formula, symmetry, system, theory, remark, result
Co5Ti, Cmmm, "(100) surface, 7.0 Å film", r2SCAN, doubtful, surface energy 2.48 J/m2
Na3N, Pm-3m, "C_N, 1 in 8", rMS-RPBEl, doubtful: the cell isn't fully relaxed, substitution energy 2.71 eV
GaZnNb, P4/nmm, -, r²SCAN+SOC, -, volume 15.5 Å³/atom
In8Rh4Ir2SrBa, P2/m, -, HSE06, -, computed band gap 0.00 eV
Pt5YAs, P4/mmm, "neutral Pt_As, 28-atom cell, from the pure elements", r2SCAN, -, defect formation energy 1.76 eV
wurtz-stannite ZnAg2SiS4, -, -, PET-OMat-S+D3(BJ) (machine-learned potential), -, volume 20.4 Å³/atom
MgCd2ZnSe4, P3m1, "(11-20) surface, 4.2 Å film", r²SCAN+D3(BJ), -, ionization energy 6.32 eV
Ni3Pd3Co4, P3m1, "Cu_Ni (next to 9 Ni and 3 Pd), 16.7% Cu", HSE06, -, density of states within about 0.4 eV of the Fermi level 0.415 states/eV per atom; spin polarisation near the Fermi level -42.00 %; net spin moment of the cell 22.59 μB; largest spin moment on one atom 2.317 μB